Relaxed structures from a DFT study of Ru on Al's site in Al8SbAs7 (F-43m)

They can include metastable forms and reference structures, such as a clean host or a free molecule. Learned potentials proposed many of the starting structures, and made any amorphous part.

A periodic cell (Al31As28RuSb4, charge -1), relaxed in r2SCAN with forces of up to 0.19 eV/Å left:
64
Lattice="0 11.485 0 -11.485 0 0 0 0 11.485" pbc="T T T"
As -2.887 2.849 0
As -8.636 8.599 0
Sb -11.363 0.124 0.122
Al -4.336 1.412 1.429
Al -7.249 4.238 1.44
Al -1.405 4.233 1.445
Al -10.075 7.15 1.429
Al -7.253 10.082 1.445
Ru -9.833 1.654 1.454
Al -4.237 7.249 1.477
Al -1.451 10.035 1.488
As -8.788 0.025 2.857
As -11.462 2.698 2.857
As -5.778 2.854 2.858
As -8.632 5.708 2.857
As -2.88 5.707 2.856
As -5.779 8.606 2.856
As -0.016 8.592 2.874
As -2.894 11.471 2.874
Al -7.304 1.465 4.22
Al -10.02 4.182 4.22
Al -1.518 7.211 4.239
Al -4.276 9.968 4.238
Al -1.459 1.404 4.332
Al -4.34 4.288 4.295
Al -7.199 7.146 4.295
Al -10.082 10.027 4.332
As -2.889 2.873 5.729
As -5.756 5.73 5.731
Sb -0.007 5.729 5.726
As -8.614 8.597 5.729
As -2.892 8.594 5.744
Sb -5.756 11.48 5.725
As -8.626 2.86 5.756
As -0.036 11.45 5.766
Al -10.076 1.41 7.165
Al -4.242 1.491 7.222
Al -1.509 4.245 7.224
Al -7.185 4.301 7.169
Al -9.995 7.244 7.222
Al -4.328 7.158 7.173
Al -7.241 9.977 7.224
Al -1.458 10.028 7.194
As -5.729 2.867 8.58
As -0.011 2.867 8.592
As -2.878 5.745 8.614
As -8.618 5.757 8.58
As -5.742 8.608 8.614
As -0.013 8.611 8.633
As -8.618 11.475 8.592
As -2.874 11.472 8.633
Al -7.168 1.431 9.999
Al -1.461 1.481 10.02
Al -4.254 4.235 9.986
Al -10.055 4.319 9.999
Al -7.251 7.232 9.986
Al -10.005 10.026 10.02
Al -1.437 7.157 10.07
Al -4.329 10.049 10.069
As -8.55 2.936 11.31
As -0.007 5.705 11.48
Sb -5.729 5.757 11.47
As -2.845 8.641 11.478
As -5.78 11.479 11.48

A periodic cell (Al31As28RuSb4, charge -1, atomic moments summing to 1.4 μB), relaxed in r2SCAN with forces of up to 0.21 eV/Å left:
64
Lattice="0 11.485 0 -11.485 0 0 0 0 11.485" pbc="T T T"
Sb -11.404 0.082 0.083
Al -4.331 1.418 1.42
Al -7.266 4.22 1.441
Al -1.463 4.309 1.435
Al -10.068 7.155 1.42
Al -7.177 10.024 1.435
Al -4.245 7.241 1.478
Al -1.473 10.014 1.486
Ru -9.946 1.54 1.575
As -0.071 2.845 2.84
As -8.641 11.415 2.84
As -5.765 2.859 2.852
As -8.627 5.721 2.851
As -2.898 5.741 2.869
As -5.745 8.588 2.869
As -0.007 8.596 2.866
As -2.89 11.479 2.865
Al -7.269 1.452 4.213
Al -10.034 4.217 4.212
Al -1.508 7.226 4.243
Al -4.26 9.978 4.242
Al -1.459 1.438 4.3
Al -4.338 4.293 4.296
Al -7.193 7.148 4.296
Al -10.048 10.027 4.3
As -8.633 2.853 5.716
As -2.896 2.872 5.736
As -5.757 5.729 5.733
Sb -0.009 5.742 5.741
As -8.614 8.59 5.736
As -2.875 8.611 5.748
Sb -5.744 11.477 5.74
As -0.011 11.475 5.716
Al -10.069 1.417 7.157
Al -4.251 1.495 7.238
Al -1.508 4.244 7.225
Al -7.195 4.29 7.152
Al -9.991 7.235 7.238
Al -4.322 7.164 7.164
Al -7.242 9.979 7.225
Al -1.43 10.056 7.168
As -5.757 2.865 8.593
As -0.003 2.872 8.595
As -8.621 5.729 8.593
As -2.879 5.748 8.607
As -5.738 8.607 8.607
As -0.005 8.629 8.623
As -8.615 11.483 8.595
As -2.858 11.481 8.623
Al -7.193 1.442 10.045
Al -1.47 1.501 10.019
Al -4.269 4.243 9.973
Al -10.045 4.294 10.045
Al -7.243 7.218 9.973
Al -1.433 7.172 10.049
Al -9.985 10.016 10.019
Al -4.315 10.053 10.049
As -8.648 2.838 11.445
As -2.896 2.874 11.478
Sb -5.741 5.745 11.476
As -0.015 5.726 11.472
As -8.612 8.589 11.478
As -2.858 8.629 11.469
As -5.76 11.471 11.472

A periodic cell (Al31As28RuSb4, charge +1), relaxed in r2SCAN with forces of up to 0.14 eV/Å left:
64
Lattice="0 11.485 0 -11.485 0 0 0 0 11.485" pbc="T T T"
Sb -11.435 0.06 0.032
As -8.67 2.83 0.038
Al -4.327 1.435 1.422
Al -1.455 4.326 1.389
Al -10.064 7.175 1.423
Al -7.172 10.044 1.39
Ru -9.997 1.502 1.533
Al -7.248 4.249 1.508
Al -4.257 7.241 1.472
Al -1.501 9.999 1.508
As -8.633 0.033 2.848
As -11.466 2.867 2.847
As -2.886 0.014 2.858
As -5.731 2.885 2.863
As -2.876 5.742 2.865
As -8.614 5.766 2.86
As -5.756 8.622 2.864
As -0.001 8.614 2.858
Al -7.232 1.539 4.247
Al -9.958 4.266 4.246
Al -1.505 7.245 4.238
Al -4.253 9.993 4.237
Al -1.458 1.414 4.314
Al -4.319 4.323 4.309
Al -7.178 7.18 4.306
Al -10.084 10.04 4.314
As -0.011 0.003 5.734
As -2.88 2.88 5.726
Sb -0.014 5.747 5.73
As -5.751 5.751 5.738
As -8.619 8.618 5.728
As -2.88 8.619 5.737
Sb -5.75 11.482 5.73
As -8.616 2.882 5.752
Al -10.065 1.434 7.156
Al -4.262 1.507 7.234
Al -7.178 4.32 7.175
Al -1.51 4.26 7.224
Al -9.992 7.236 7.235
Al -4.32 7.18 7.164
Al -7.24 9.99 7.225
Al -1.442 10.057 7.16
As -8.619 0.013 8.587
As -5.768 2.875 8.617
As -0.002 2.88 8.586
As -8.623 5.73 8.616
As -2.883 5.755 8.604
As -5.744 8.617 8.604
As -0.017 8.63 8.614
As -2.868 11.482 8.614
Al -7.186 1.405 10.043
Al -1.503 1.539 9.974
Al -10.095 4.313 10.042
Al -4.266 4.258 9.978
Al -7.242 7.234 9.977
Al -1.445 7.18 10.043
Al -9.959 9.994 9.972
Al -4.318 10.054 10.042
As -5.744 0.001 11.472
As -2.892 2.876 11.479
Sb -5.76 5.74 11.474
As -0.011 5.756 11.473
As -8.622 8.608 11.48
As -2.865 8.633 11.468

A periodic cell (Al31As28RuSb4, charge +1, atomic moments summing to 1.5 μB), relaxed in r2SCAN with forces of up to 0.21 eV/Å left:
64
Lattice="0 11.485 0 -11.485 0 0 0 0 11.485" pbc="T T T"
As -2.894 2.876 0.002
As -8.624 8.604 0.001
Sb -11.385 0.113 0.055
Al -4.33 1.431 1.425
Al -1.437 4.303 1.397
Al -10.068 7.169 1.425
Al -7.196 10.062 1.396
Ru -9.902 1.597 1.536
Al -7.258 4.241 1.479
Al -4.25 7.249 1.477
Al -1.483 10.016 1.513
As -8.7 0 2.89
As -2.898 0.003 2.864
As -0.014 2.799 2.89
As -5.757 2.874 2.853
As -8.625 5.742 2.853
As -2.879 5.726 2.86
As -5.773 8.621 2.86
As -0.011 8.601 2.864
Al -7.255 1.522 4.246
Al -9.977 4.244 4.245
Al -1.516 7.233 4.242
Al -4.265 9.982 4.242
Al -1.484 1.397 4.341
Al -4.332 4.309 4.301
Al -7.19 7.167 4.3
Al -10.102 10.015 4.341
As -2.889 2.882 5.732
Sb -0.019 5.742 5.733
As -5.749 5.751 5.727
As -8.617 8.61 5.733
As -2.886 8.612 5.742
Sb -5.755 11.48 5.732
As -8.62 2.879 5.758
As -0.022 11.477 5.752
Al -10.069 1.43 7.16
Al -4.251 1.504 7.229
Al -7.171 4.327 7.164
Al -1.514 4.257 7.229
Al -9.995 7.248 7.229
Al -4.323 7.176 7.167
Al -7.242 9.986 7.229
Al -1.451 10.049 7.175
As -8.619 0.015 8.593
As -2.864 0 8.627
As -5.737 2.89 8.59
As 0.001 2.88 8.592
As -8.608 5.762 8.589
As -2.876 5.763 8.608
As -5.736 8.623 8.608
As -0.015 8.634 8.626
Al -7.143 1.425 9.996
Al -1.495 1.54 9.991
Al -4.25 4.263 9.977
Al -10.074 4.356 9.995
Al -7.235 7.247 9.978
Al -9.96 10.003 9.99
Al -1.438 7.179 10.052
Al -4.32 10.061 10.052
As -8.639 2.86 11.374
As -5.754 0.009 11.473
Sb -5.757 5.74 11.465
As -0.005 5.744 11.473
As -2.855 8.644 11.471

A periodic cell (Al31As28RuSb4, charge +3, atomic moments summing to 1.2 μB), relaxed in r2SCAN with forces of up to 0.19 eV/Å left:
64
Lattice="0 11.485 0 -11.485 0 0 0 0 11.485" pbc="T T T"
As -5.737 0 -0.001
As -8.668 2.823 0.047
As -2.881 2.862 0.019
As -8.627 8.61 0.019
Sb -11.398 0.092 0.082
Al -4.326 1.427 1.434
Al -1.448 4.337 1.389
Al -10.064 7.164 1.435
Al -7.155 10.043 1.392
Al -4.212 7.277 1.498
Al -1.498 9.993 1.536
Ru -9.958 1.533 1.566
Al -7.242 4.247 1.558
As -8.628 0.018 2.857
As -2.885 0.015 2.869
As -11.472 2.865 2.856
As -5.716 2.878 2.876
As -2.874 5.725 2.876
As -8.612 5.773 2.874
As -11.475 8.607 2.869
As -5.763 8.614 2.874
Al -1.502 7.26 4.249
Al -4.231 9.986 4.249
Al -1.456 1.4 4.336
Al -7.226 1.549 4.253
Al -9.939 4.261 4.252
Al -4.319 4.321 4.327
Al -7.17 7.171 4.326
Al -10.09 10.033 4.338
As -0.004 0.001 5.75
As -2.868 2.885 5.732
As -5.743 5.749 5.747
Sb -0.008 5.73 5.729
As -8.606 8.62 5.734
Sb -5.759 11.481 5.731
As -8.615 2.873 5.759
As -2.877 8.611 5.753
Al -10.058 1.433 7.16
Al -4.235 1.508 7.234
Al -7.171 4.319 7.161
Al -1.501 4.258 7.236
Al -4.317 7.174 7.169
Al -9.983 7.255 7.233
Al -7.233 9.988 7.238
Al -1.435 10.054 7.163
As -8.615 0.018 8.593
As -11.473 2.874 8.595
As -5.773 2.877 8.628
As -8.613 5.715 8.628
As -2.863 5.768 8.604
As -5.722 8.626 8.607
As -0.014 8.627 8.621
As -2.86 11.478 8.621
Al -4.213 4.25 9.949
Al -7.163 1.384 10.041
Al -1.504 1.544 9.955
Al -10.107 4.327 10.041
Al -7.242 7.278 9.95
Al -9.946 9.986 9.952
Al -1.429 7.178 10.051
Al -4.312 10.064 10.05
Sb -5.774 5.717 11.478
As -0.004 5.754 11.483
As -2.85 8.641 11.46

A periodic cell (Al31As28RuSb4, charge -3), relaxed in r2SCAN with forces of up to 0.19 eV/Å left:
64
Lattice="0 11.485 0 -11.485 0 0 0 0 11.485" pbc="T T T"
Sb -11.271 0.216 0.157
Sb -5.955 5.536 0.232
Al -4.318 1.419 1.427
Al -10.063 7.166 1.428
Al -4.304 7.18 1.411
Al -7.251 10.101 1.449
Al -1.416 10.069 1.397
Ru -9.633 1.851 1.513
Al -1.378 4.232 1.45
Al -7.827 3.657 1.806
As -2.856 5.734 2.839
As -5.749 8.628 2.841
As -0.015 8.626 2.839
As -2.857 11.472 2.839
As -8.698 0.089 2.884
As -11.385 2.791 2.89
As -5.724 2.824 2.892
As -8.665 5.756 2.898
Al -7.272 1.484 4.237
Al -1.497 7.238 4.223
Al -4.254 9.998 4.225
Al -1.414 1.44 4.274
Al -10.021 4.236 4.263
Al -4.315 4.299 4.266
Al -7.186 7.167 4.266
Al -10.046 10.066 4.274
As -2.872 2.878 5.691
As -5.746 5.738 5.712
As -8.606 8.611 5.691
As -2.888 8.604 5.733
As -0.02 11.462 5.731
As -8.607 2.885 5.768
Sb -0.029 5.768 5.772
Sb -5.734 11.474 5.756
Al -10.063 1.421 7.15
Al -4.204 1.499 7.213
Al -7.174 4.309 7.181
Al -1.558 4.257 7.226
Al -4.326 7.16 7.174
Al -9.984 7.286 7.219
Al -7.226 9.934 7.219
Al -1.445 10.04 7.174
As -0.057 2.857 8.55
As -5.693 2.874 8.566
As -8.61 5.789 8.564
As -5.757 8.557 8.645
As -0.017 8.629 8.631
As -8.627 11.428 8.551
As -2.858 11.468 8.628
As -2.932 5.728 8.651
Al -7.165 1.392 9.914
Al -10.091 4.316 9.913
Al -1.432 1.439 10.036
Al -4.327 10.032 10.049
Al -10.047 10.056 10.039
Al -4.347 4.278 10.093
Al -7.208 7.141 10.086
Al -1.451 7.156 10.051
As -8.513 2.97 11.065
As -5.771 0 11.453
As -2.866 2.851 11.476
As -11.48 5.712 11.453
As -8.634 8.619 11.473
As -2.867 8.616 11.464

A periodic cell (Al31As28RuSb4, charge -3, atomic moments summing to 1.5 μB), relaxed in r2SCAN with forces of up to 0.20 eV/Å left:
64
Lattice="0 11.485 0 -11.485 0 0 0 0 11.485" pbc="T T T"
Sb -11.277 0.21 0.21
Sb -5.965 5.522 0.235
Al -4.31 1.436 1.422
Al -1.445 4.319 1.437
Al -10.05 7.175 1.422
Al -4.312 7.174 1.41
Al -7.165 10.039 1.435
Al -1.436 10.05 1.408
Ru -9.675 1.808 1.68
Al -7.86 3.626 1.853
As -0.009 8.619 2.839
As -2.866 11.477 2.839
As -5.713 2.836 2.888
As -0.039 2.933 2.881
As -8.652 5.771 2.89
As -2.875 5.774 2.858
As -5.712 8.61 2.858
As -8.553 11.441 2.881
Al -7.267 1.486 4.21
Al -1.433 1.464 4.25
Al -10.006 4.227 4.218
Al -1.479 7.242 4.246
Al -4.245 10.009 4.246
Al -4.31 4.304 4.272
Al -7.181 7.174 4.271
Al -10.023 10.051 4.251
As -11.478 0.009 5.687
As -8.606 2.883 5.748
As -2.876 2.88 5.706
As -5.739 5.747 5.714
As -8.605 8.609 5.706
As -2.864 8.624 5.747
Sb -5.727 0.009 5.773
Sb -11.481 5.764 5.779
Al -10.052 1.434 7.148
Al -4.2 1.505 7.241
Al -7.175 4.31 7.164
Al -1.54 4.261 7.224
Al -4.314 7.173 7.172
Al -9.98 7.287 7.243
Al -7.225 9.947 7.222
Al -1.411 10.075 7.158
As -2.815 0.006 8.639
As -5.705 2.89 8.575
As -0.04 2.868 8.561
As -2.914 5.742 8.639
As -8.596 5.78 8.574
As -5.745 8.573 8.638
As -11.48 8.671 8.639
As -8.618 11.446 8.561
Al -7.167 1.419 9.941
Al -10.067 4.319 9.941
Al -1.437 7.183 10.033
Al -4.303 10.049 10.032
Al -1.406 1.465 10.073
Al -4.347 4.304 10.079
Al -7.183 7.139 10.077
Al -10.021 10.081 10.073
As -8.617 2.869 11.175
As -5.748 0.006 11.448
As -11.48 5.737 11.448
As -2.874 2.884 11.469
As -8.602 8.611 11.469
As -2.875 8.611 11.458

A periodic cell (Al31As28RuSb4, charge -2, atomic moments summing to 0.5 μB), relaxed in r2SCAN with forces of up to 0.21 eV/Å left:
64
Lattice="0 11.485 0 -11.485 0 0 0 0 11.485" pbc="T T T"
Sb -5.821 5.664 0.095
Sb -11.314 0.172 0.151
Al -4.324 1.413 1.429
Al -10.073 7.162 1.428
Al -1.434 10.052 1.443
Ru -9.741 1.745 1.494
Al -7.435 4.052 1.528
Al -1.392 4.224 1.452
Al -4.263 7.223 1.463
Al -7.261 10.095 1.453
As -8.744 0.059 2.884
As -11.427 2.743 2.884
As -5.757 2.833 2.872
As -8.654 5.73 2.872
As -2.869 5.716 2.851
As -5.77 8.617 2.851
As -0.019 8.607 2.86
As -2.879 11.466 2.86
Al -7.291 1.472 4.232
Al -10.012 4.195 4.232
Al -1.507 7.219 4.235
Al -4.268 9.98 4.235
Al -1.44 1.419 4.306
Al -4.331 4.288 4.279
Al -7.198 7.155 4.279
Al -10.067 10.045 4.307
As -2.885 2.872 5.71
As -5.756 5.73 5.719
Sb -0.009 5.743 5.742
As -8.615 8.601 5.711
As -2.89 8.596 5.74
Sb -5.742 11.478 5.744
As -8.615 2.869 5.764
As -0.032 11.454 5.754
Al -10.071 1.416 7.161
Al -4.224 1.493 7.222
Al -7.183 4.304 7.175
Al -1.531 4.25 7.218
Al -4.33 7.156 7.171
Al -9.994 7.261 7.221
Al -7.236 9.955 7.218
Al -1.455 10.031 7.19
As -5.714 2.871 8.574
As -0.038 2.862 8.573
As -2.901 5.737 8.628
As -8.615 5.773 8.575
As -5.75 8.584 8.628
As -0.016 8.617 8.634
As -8.625 11.448 8.572
As -2.868 11.47 8.635
Al -7.167 1.412 9.953
Al -1.441 1.451 10.034
Al -4.289 4.249 10.029
Al -10.074 4.32 9.953
Al -7.237 7.197 10.03
Al -10.035 10.045 10.034
Al -1.444 7.155 10.063
Al -4.332 10.042 10.062
As -8.554 2.933 11.195
As -2.876 2.848 11.478
As -0.003 5.705 11.47
As -8.638 8.611 11.479
As -2.86 8.626 11.472
As -5.781 11.484 11.47

A periodic cell (Al31As28RuSb4, charge -2, atomic moments summing to 1.9 μB), relaxed in r2SCAN with forces of up to 0.17 eV/Å left:
64
Lattice="0 11.485 0 -11.485 0 0 0 0 11.485" pbc="T T T"
Sb -5.771 5.716 0.028
Sb -11.381 0.104 0.118
Al -4.326 1.418 1.417
Al -1.458 4.294 1.442
Al -10.068 7.16 1.417
Al -7.192 10.028 1.443
Al -1.466 10.021 1.444
Al -7.325 4.161 1.475
Al -4.255 7.23 1.474
Ru -9.889 1.597 1.614
As -5.755 2.85 2.858
As -0.064 2.882 2.875
As -8.636 5.731 2.858
As -2.89 5.744 2.866
As -5.742 8.595 2.866
As -0.013 8.604 2.852
As -8.605 11.422 2.874
As -2.882 11.473 2.852
Al -7.28 1.461 4.207
Al -10.025 4.206 4.208
Al -1.496 7.226 4.242
Al -4.261 9.99 4.242
Al -1.454 1.448 4.283
Al -4.333 4.292 4.288
Al -7.195 7.154 4.288
Al -10.038 10.032 4.283
Sb -5.738 0.004 5.746
As -8.628 2.858 5.727
As -2.896 2.871 5.73
Sb -11.482 5.748 5.746
As -5.759 5.728 5.728
As -8.616 8.59 5.73
As -2.876 8.61 5.739
As -0.011 11.475 5.705
Al -10.069 1.417 7.156
Al -4.246 1.495 7.242
Al -1.508 4.246 7.216
Al -7.198 4.288 7.159
Al -9.991 7.24 7.243
Al -4.323 7.164 7.161
Al -7.241 9.978 7.217
Al -1.432 10.055 7.162
As -5.752 2.868 8.594
As -0.018 2.861 8.593
As -8.618 5.733 8.594
As -2.886 5.742 8.607
As -5.744 8.6 8.607
As -0.009 8.63 8.618
As -8.624 11.468 8.593
As -2.856 11.477 8.618
Al -7.202 1.441 10.029
Al -1.452 1.458 10.034
Al -4.279 4.247 9.99
Al -10.046 4.284 10.029
Al -7.239 7.207 9.99
Al -1.437 7.169 10.042
Al -10.028 10.033 10.033
Al -4.317 10.05 10.042
As -8.634 2.853 11.411
As -2.887 2.865 11.467
As -0.016 5.721 11.467
As -8.621 8.599 11.468
As -2.873 8.613 11.461
As -5.766 11.47 11.467

A periodic cell (Al31As28RuSb4, atomic moments summing to 0.7 μB), relaxed in r2SCAN with forces of up to 0.19 eV/Å left:
64
Lattice="0 11.485 0 -11.485 0 0 0 0 11.485" pbc="T T T"
Sb -11.414 0.083 0.074
Al -4.33 1.431 1.425
Al -1.428 4.285 1.414
Al -10.068 7.17 1.425
Al -7.214 10.07 1.415
Ru -9.93 1.568 1.506
Al -7.251 4.249 1.459
Al -4.247 7.25 1.477
Al -1.482 10.017 1.499
As -8.708 0.018 2.872
As -2.891 0.006 2.867
As -11.48 2.791 2.87
As -5.759 2.876 2.853
As -8.623 5.741 2.854
As -2.876 5.73 2.86
As -5.768 8.622 2.859
As -0.009 8.608 2.867
Al -7.266 1.511 4.235
Al -9.987 4.232 4.233
Al -1.509 7.233 4.241
Al -4.265 9.989 4.24
Al -1.464 1.413 4.328
Al -4.33 4.308 4.297
Al -7.191 7.17 4.297
Al -10.086 10.034 4.329
Sb -5.753 0.005 5.73
As -2.888 2.881 5.729
As -5.75 5.75 5.728
Sb -0.008 5.744 5.73
As -8.618 8.611 5.73
As -2.883 8.616 5.741
As -8.619 2.881 5.755
As -0.023 11.476 5.751
Al -10.069 1.431 7.162
Al -4.253 1.506 7.23
Al -7.176 4.323 7.168
Al -1.508 4.256 7.223
Al -9.993 7.246 7.23
Al -4.323 7.177 7.167
Al -7.242 9.991 7.223
Al -1.448 10.051 7.18
As -8.615 0.012 8.591
As -2.87 0.003 8.626
As -5.744 2.884 8.595
As -0.002 2.884 8.591
As -8.614 5.756 8.595
As -2.874 5.76 8.607
As -5.739 8.625 8.607
As -0.012 8.629 8.625
Al -7.175 1.442 10.018
Al -1.478 1.52 9.998
Al -10.056 4.325 10.016
Al -4.256 4.26 9.979
Al -7.238 7.241 9.98
Al -9.979 10.02 9.996
Al -1.438 7.178 10.058
Al -4.322 10.062 10.058
As -8.616 2.884 11.416
As -5.765 0.01 11.475
As -2.89 2.873 11.479
As -0.004 5.735 11.473
Sb -5.74 5.756 11.473
As -8.626 8.608 11.479
As -2.859 8.641 11.475

A periodic cell (Al31As28RuSb4, charge +2, atomic moments summing to 0.7 μB), relaxed in r2SCAN with forces of up to 0.20 eV/Å left:
64
Lattice="0 11.485 0 -11.485 0 0 0 0 11.485" pbc="T T T"
Sb -11.415 0.079 0.044
As -8.676 2.823 0.034
As -2.892 2.871 0.003
As -8.628 8.608 0.003
Al -4.328 1.431 1.424
Al -1.456 4.33 1.384
Al -10.068 7.17 1.423
Al -7.169 10.043 1.384
Ru -9.983 1.516 1.54
Al -7.249 4.25 1.529
Al -4.241 7.257 1.479
Al -1.502 9.998 1.516
As -8.636 0.029 2.849
As -11.469 2.864 2.85
As -2.89 0.012 2.859
As -5.728 2.882 2.863
As -2.88 5.734 2.863
As -8.617 5.771 2.863
As -5.766 8.618 2.863
As -0.002 8.61 2.858
Al -7.232 1.546 4.246
Al -9.953 4.267 4.247
Al -1.508 7.249 4.239
Al -4.249 9.988 4.239
Al -1.465 1.407 4.32
Al -4.323 4.322 4.313
Al -7.178 7.176 4.313
Al -10.093 10.035 4.32
As -0.012 0.003 5.734
As -2.879 2.882 5.728
As -5.75 5.748 5.739
Sb -0.017 5.74 5.729
As -8.618 8.62 5.728
As -2.883 8.616 5.739
Sb -5.76 11.481 5.729
As -8.621 2.878 5.751
Al -10.066 1.433 7.154
Al -4.253 1.507 7.232
Al -7.179 4.32 7.165
Al -1.51 4.259 7.229
Al -9.992 7.244 7.233
Al -4.322 7.178 7.161
Al -7.241 9.988 7.229
Al -1.443 10.056 7.156
As -8.622 0.016 8.588
As -11.484 2.875 8.588
As -5.774 2.877 8.618
As -8.622 5.725 8.618
As -2.879 5.763 8.601
As -5.737 8.62 8.602
As -0.02 8.632 8.614
As -2.865 11.479 8.614
Al -7.174 1.393 10.037
Al -1.509 1.543 9.964
Al -10.106 4.324 10.036
Al -4.244 4.254 9.962
Al -1.44 7.18 10.04
Al -7.245 7.254 9.962
Al -9.955 9.988 9.962
Al -4.319 10.059 10.04
As -5.742 0 11.475
Sb -5.773 5.727 11.467
As -0.014 5.755 11.475
As -2.861 8.638 11.458

A periodic cell (Al31As28RuSb4, charge +2, atomic moments summing to 2.1 μB), relaxed in r2SCAN with forces of up to 0.17 eV/Å left:
64
Lattice="0 11.485 0 -11.485 0 0 0 0 11.485" pbc="T T T"
As -2.89 2.865 0.012
As -8.633 8.609 0.011
Sb -11.379 0.121 0.101
Al -4.337 1.425 1.429
Al -1.443 4.317 1.395
Al -10.074 7.163 1.43
Al -7.182 10.056 1.396
Ru -9.898 1.601 1.546
Al -7.245 4.253 1.492
Al -4.238 7.26 1.481
Al -1.495 10.005 1.533
As -2.9 0.009 2.87
As -0.031 2.796 2.885
As -5.751 2.876 2.854
As -8.623 5.747 2.853
As -2.883 5.727 2.864
As -5.77 8.616 2.863
As -0.006 8.6 2.87
As -8.703 11.468 2.885
Al -7.257 1.534 4.238
Al -9.965 4.242 4.238
Al -1.521 7.238 4.244
Al -4.26 9.978 4.244
Al -4.334 4.313 4.305
Al -7.186 7.166 4.303
Al -1.488 1.389 4.359
Al -10.109 10.009 4.359
As -2.892 2.884 5.732
Sb -0.022 5.73 5.718
As -5.75 5.751 5.729
As -8.614 8.606 5.734
As -2.888 8.61 5.746
Sb -5.768 11.478 5.718
As -8.624 2.875 5.755
As -0.025 11.473 5.763
Al -10.069 1.43 7.156
Al -4.254 1.503 7.22
Al -7.172 4.326 7.154
Al -1.516 4.256 7.226
Al -9.996 7.245 7.219
Al -4.325 7.174 7.164
Al -7.241 9.985 7.226
Al -1.455 10.044 7.176
As -8.613 0.024 8.588
As -11.475 2.885 8.587
As -5.745 2.887 8.59
As -8.611 5.754 8.589
As -2.87 5.769 8.604
As -5.73 8.629 8.604
As -0.017 8.63 8.626
As -2.87 11.482 8.626
Al -7.14 1.422 10
Al -1.501 1.553 9.956
Al -4.239 4.26 9.951
Al -10.077 4.359 9.998
Al -7.237 7.259 9.952
Al -9.947 9.999 9.956
Al -1.438 7.178 10.056
Al -4.321 10.061 10.055
As -8.634 2.865 11.395
As -5.756 0.009 11.474
Sb -5.752 5.745 11.468
As -0.004 5.743 11.474
As -2.852 8.647 11.468

A periodic cell (Al31As28RuSb4, charge -1), relaxed in r2SCAN:
64
Lattice="0 11.485 0 -11.485 0 0 0 0 11.485" pbc="T T T"
As -2.865 2.873 0
Sb -5.754 5.732 0.012
Al -4.302 1.444 1.419
Al -1.442 4.316 1.435
Al -10.04 7.182 1.418
Al -7.167 10.042 1.434
Al -9.994 1.491 1.493
Al -7.239 4.246 1.509
Al -4.252 7.232 1.491
Al -1.49 9.994 1.483
As -2.857 0.034 2.839
As -11.451 8.626 2.84
As -5.732 2.881 2.887
As -0.001 2.879 2.867
As -2.867 5.749 2.879
As -8.603 5.753 2.887
As -5.735 8.616 2.879
As -8.606 11.482 2.866
Al -1.467 7.268 4.221
Al -4.217 10.02 4.218
Al -1.429 1.438 4.306
Al -7.232 1.49 4.256
Al -9.994 4.253 4.257
Al -10.046 10.054 4.306
Al -4.317 4.352 4.358
Al -7.13 7.166 4.36
As -11.457 0.027 5.727
As -8.605 2.879 5.742
As -2.873 2.867 5.735
Sb -0.012 5.747 5.736
As -8.616 8.611 5.735
As -2.792 8.697 5.658
Sb -5.738 11.474 5.735
As -5.69 5.793 5.896
Ru -4.206 7.273 7.09
Al -1.411 10.074 7.135
Al -10.04 1.444 7.162
Al -4.255 1.488 7.235
Al -7.171 4.312 7.191
Al -1.545 4.289 7.241
Al -9.996 7.228 7.235
Al -7.194 9.939 7.239
As -5.76 2.848 8.624
As -0.015 2.881 8.604
As -8.635 5.724 8.624
As -3.025 5.779 8.572
As -5.7 8.462 8.568
As -0.016 8.615 8.6
As -8.603 11.467 8.604
As -2.868 11.469 8.6
Al -1.501 1.486 9.984
Al -4.268 4.235 9.997
Al -7.245 7.217 9.992
Al -1.481 7.163 10.01
Al -9.998 9.981 9.984
Al -4.32 10.004 10.009
Al -7.182 1.41 10.056
Al -10.073 4.303 10.057
Sb -11.482 0.002 11.477
As -8.616 2.867 11.483
As -0.017 5.747 11.475
As -8.609 8.618 11.483
As -2.871 8.613 11.478
As -5.737 11.468 11.474

A periodic cell (Al31As28RuSb4, charge -1, atomic moments summing to 1.4 μB), relaxed in r2SCAN:
64
Lattice="0 11.485 0 -11.485 0 0 0 0 11.485" pbc="T T T"
Sb -5.748 5.736 0.008
As -2.858 8.626 0.013
Al -4.3 1.436 1.424
Al -1.431 4.318 1.427
Al -10.048 7.184 1.424
Al -7.166 10.053 1.426
Al -9.991 1.493 1.487
Al -7.242 4.242 1.491
Al -4.249 7.235 1.491
Al -1.481 10.004 1.5
As -2.863 0.02 2.864
As -5.743 2.86 2.859
As -0.005 2.873 2.865
As -8.625 5.741 2.859
As -2.867 5.74 2.867
As -11.464 8.621 2.864
As -5.744 8.617 2.867
As -8.611 11.479 2.864
Al -7.234 1.485 4.25
Al -1.503 7.265 4.242
Al -4.218 9.98 4.242
Al -1.432 1.439 4.315
Al -9.999 4.25 4.25
Al -4.336 4.324 4.305
Al -7.162 7.148 4.303
Al -10.046 10.053 4.314
As -11.476 0.008 5.736
As -8.618 2.866 5.737
As -2.881 2.882 5.729
As -5.736 5.751 5.746
Sb -0.008 5.751 5.735
As -8.603 8.604 5.728
Sb -5.733 11.475 5.734
As -2.875 8.609 5.753
Al -7.162 4.322 7.139
Al -1.439 10.044 7.144
Al -10.051 1.433 7.16
Al -4.25 1.492 7.232
Al -1.543 4.296 7.237
Al -9.991 7.234 7.232
Ru -4.303 7.178 7.167
Al -7.189 9.941 7.236
As -5.749 2.877 8.602
As -0.007 2.891 8.599
As -8.608 5.734 8.602
As -2.929 5.811 8.64
As -5.673 8.552 8.637
As -0.003 8.62 8.607
As -8.593 11.476 8.598
As -2.863 11.481 8.606
Al -7.166 1.432 10.041
Al -1.492 1.498 9.98
Al -10.053 4.317 10.042
Al -4.251 4.254 9.991
Al -7.231 7.232 9.991
Al -9.986 9.992 9.98
Al -1.436 7.184 10.058
Al -4.3 10.046 10.056
Sb -11.479 0.004 11.475
As -5.738 0.008 11.481
As -8.615 2.868 11.466
As -2.863 2.874 11.483
As -11.474 5.745 11.482
As -8.609 8.621 11.483
